Ga vacancy with added 3 H near the interface of amorphous SiO2 on amorphous InGaZnO4 (model 2), at a depth of 2.4 Å in amorphous InGaZnO₄ from interface 1
functional: r2SCAN
remark: one site in one model; this method missed its lab check
oxygen-hydrogen bond length, charge state 0: 0.984 angstrom
harmonic O-H stretch wavenumber, charge state 0: 3392 cm⁻¹
anharmonically corrected O-H stretching frequency, q = 0: 3122 cm⁻¹
harmonic O–²H stretching frequency, charge state 0: 2469 cm⁻¹
anharmonically corrected O-D stretch wavenumber for charge state 0: 2328 cm⁻¹